When In$_3$Ga$_3$P$_2$Sb$_4$ (Cm) ((001) biaxial strain, ε = -3%) is calculated with PET-OMat-S (machine-learned potential), the total energy per atom referenced to zero strain is 17.45 meV/atom and the mean in-plane stress σ$_∥$ (positive = tensile) is -3.192 GPa.

When InFe$_6$Sb (P4/mmm) ((001) biaxial strain, ε = +3.6%) is calculated with LDA, the total energy per atom referenced to zero strain is 10.82 meV/atom and the mean in-plane stress σ$_∥$ (positive = tensile) is 2.816 GPa.

We ran r2SCAN on W3MoO12 (Pmm2) (+1% biaxial strain in the (010) plane) and found that its total energy per atom referenced to zero strain is 1.715 meV/atom and its mean in-plane stress σ$_∥$ (positive = tensile) is 2.203 GPa.

When MgMnNb$_6$ (Pm$\bar{3}$) (-0.8% uniaxial strain parallel to [111]) is calculated with PBEsol, the total energy per atom referenced to zero strain is 0.334 meV/atom and the uniaxial stress (+ tensile, − compressive) is -0.814 GPa.

When TiTa$_2$Si$_3$C$_6$ (P3m1) ((11$\bar{2}$0) biaxial strain, ε = +3%) is calculated with PET-OMat-S (machine-learned potential), the total energy per atom referenced to zero strain is 26.39 meV/atom and the mean in-plane stress σ$_∥$ (positive = tensile) is 11.24 GPa.

We ran EAM (force field) on AgTi$_2$ (I4/mmm) (-2.25% uniaxial strain parallel to [001]) and found that its total energy per atom referenced to zero strain is 1.378 meV/atom and its uniaxial stress (+ tensile, − compressive) is -0.951 GPa.

We ran rSCAN on elpasolite ScNaCs$_2$Cl$_6$ ((001) biaxial strain, ε = +1%) and found that its total energy per atom referenced to zero strain is 0.182 meV/atom and its mean in-plane stress σ$_∥$ (positive = tensile) is 0.499 GPa.

We ran EAM (force field) on Ni$_4$Pd$_4$Fe (C2/m) ((100) biaxial strain, ε = +1%) and found that its total energy per atom referenced to zero strain is 1.961 meV/atom and its mean in-plane stress σ$_∥$ (positive = tensile) is 2.401 GPa.

We ran PBEsol on rhombohedral CaSiF6 (R-3) (+1% axial strain in the [0001] direction) (remark: doubtful: the pseudopotential, basis or grid may have caused an error) and found that its total energy per atom referenced to zero strain is 0.156 meV/atom.

When Zr$_3$HfY$_4$O$_{14}$ (R$\bar{3}$m) (biaxially strained by +3% in the (0001) plane, cell otherwise fixed) is calculated with PET-OMat-S (machine-learned potential), the total energy per atom referenced to zero strain is 26.08 meV/atom and the mean in-plane stress σ$_∥$ (positive = tensile) is 9.750 GPa.

We ran PET-MAD-S 1.6 (machine-learned potential) on BiZnPd$_5$ (P4/mmm) (biaxially strained by +3% in the (001) plane, cell otherwise fixed) and found that its total energy per atom referenced to zero strain is 22.06 meV/atom and its mean in-plane stress σ$_∥$ (positive = tensile) is 6.353 GPa.

We ran PET-OMat-S (machine-learned potential) on Ir$_2$FeHf$_3$ (P4/mmm) ((001) biaxial strain, ε = -1.2%) and found that its total energy per atom referenced to zero strain is 1.701 meV/atom and its mean in-plane stress σ$_∥$ (positive = tensile) is -1.105 GPa.

When Ti$_2$BiNaO$_6$ (R3) (biaxially strained by +2.4% in the (0001) plane, cell otherwise fixed) is calculated with PET-OMAD-S (machine-learned potential), the total energy per atom referenced to zero strain is 13.56 meV/atom and the mean in-plane stress σ$_∥$ (positive = tensile) is 7.253 GPa.

When stannite SnHgCu$_2$Te$_4$ (+2.4% uniaxial strain parallel to [001]) is calculated with PET-OMat-S (machine-learned potential), the total energy per atom referenced to zero strain is 1.548 meV/atom and the uniaxial stress (+ tensile, − compressive) is 0.711 GPa.

When CI$_4$ (I$\bar{4}$2m) (+0.8% uniaxial strain parallel to [110]) is calculated with rev-vdW-DF2, the total energy per atom referenced to zero strain is 0.068 meV/atom and the uniaxial stress (+ tensile, − compressive) is 0.105 GPa.

When Au$_2$Pt$_9$Mn (P4/mmm) ((100) biaxial strain, ε = +1.5%) is calculated with MACE-MPA-0 (machine-learned potential), the total energy per atom referenced to zero strain is 3.625 meV/atom and the mean in-plane stress σ$_∥$ (positive = tensile) is 2.333 GPa.

When HfSi5N8 (I-4) (+2% biaxial strain in the (001) plane) is calculated with SCAN+rVV10, the total energy per atom referenced to zero strain is 7.799 meV/atom and the mean in-plane stress σ$_∥$ (positive = tensile) is 6.254 GPa.

We ran PBEsol on In$_2$AgF$_7$ (R$\bar{3}$m) (under uniaxial strain of -2.25% in the [0001] direction, other dimensions fixed) and found that its total energy per atom referenced to zero strain is 3.237 meV/atom and its uniaxial stress (+ tensile, − compressive) is -3.398 GPa.

We ran MACE-MPA-0 (machine-learned potential) on NiCoP (P4/nmm) ((100) biaxial strain, ε = +1.5%) and found that its total energy per atom referenced to zero strain is 3.837 meV/atom and its mean in-plane stress σ$_∥$ (positive = tensile) is 3.645 GPa.

When Bi$_2$Zn (P$\bar{3}$m1) (+3.6% shear, axes [1$\bar{1}$00] and [0001]) is calculated with PBEsol (remark: doubtful), the total energy per atom referenced to zero strain is 1.954 meV/atom.

We ran PBEsol on Ga$_4$InCu$_2$ (C2/m) ((100) biaxial strain, ε = +1.5%) (remark: doubtful) and found that its total energy per atom referenced to zero strain is 1.736 meV/atom.

We ran r²SCAN+D3(BJ)-ATM on monoclinic benzene (C6H6) (P21/c) (-3% biaxial strain in the (001) plane) and found that its total energy per atom referenced to zero strain is 0.684 meV/atom and its mean in-plane stress σ$_∥$ (positive = tensile) is -0.424 GPa.

When Ru$_4$YSi$_6$ (I$\bar{4}$2m) (-1.5% uniaxial strain parallel to [110]) is calculated with MACE-MPA-0 (machine-learned potential), the total energy per atom referenced to zero strain is 1.008 meV/atom and the uniaxial stress (+ tensile, − compressive) is -1.298 GPa.

When wurtzite-derived Zn$_2$PN$_3$ ((001) biaxial strain, ε = +1%) is calculated with PBEsol, the total energy per atom referenced to zero strain is 2.086 meV/atom and the mean in-plane stress σ$_∥$ (positive = tensile) is 3.811 GPa.

We ran PBEsol on In$_2$PdMg$_5$ (I4/mmm) ((001) biaxial strain, ε = +1%) and found that its total energy per atom referenced to zero strain is 1.264 meV/atom and its mean in-plane stress σ$_∥$ (positive = tensile) is 0.963 GPa.

When D019 SnTi$_3$ (P6$_3$/mmc) (+0.75% uniaxial strain parallel to [0001]) is calculated with r2SCAN, the total energy per atom referenced to zero strain is 0.425 meV/atom and the uniaxial stress (+ tensile, − compressive) is 1.468 GPa.

When TaHfScO$_6$ (P$\bar{3}$1c) ((0001) biaxial strain, ε = -2.25%) is calculated with PET-OMat-S (machine-learned potential), the total energy per atom referenced to zero strain is 15.01 meV/atom and the mean in-plane stress σ$_∥$ (positive = tensile) is -8.754 GPa.

When CoNi$_3$ (P6$_3$/mmc) ((0001) biaxial strain, ε = -1.2%) is calculated with PET-OMat-S (machine-learned potential), the total energy per atom referenced to zero strain is 4.104 meV/atom and the mean in-plane stress σ$_∥$ (positive = tensile) is -5.184 GPa.

We ran LDA on CdCN$_2$ (R$\bar{3}$m) (+2.4% shear, axes [11$\bar{2}$0] and [0001]) and found that its total energy per atom referenced to zero strain is 0.096 meV/atom and its shear stress is 0.095 GPa.

We ran r²SCAN+D4 on delafossite LaCuO2 (R-3m) (+1.6% biaxial strain in the (10-10) plane, other dimensions held) and found that its total energy per atom referenced to zero strain is 7.325 meV/atom and its mean in-plane stress σ$_∥$ (positive = tensile) is 3.951 GPa.

We ran PBEsol on zincblende MgTe ((110) biaxial strain, ε = +1%) and found that its total energy per atom referenced to zero strain is 1.147 meV/atom and its mean in-plane stress σ$_∥$ (positive = tensile) is 0.566 GPa.

When D022 Pt$_3$V ((100) biaxial strain, ε = +1.5%) is calculated with MACE-MPA-0 (machine-learned potential), the total energy per atom referenced to zero strain is 6.341 meV/atom and the mean in-plane stress σ$_∥$ (positive = tensile) is 4.341 GPa.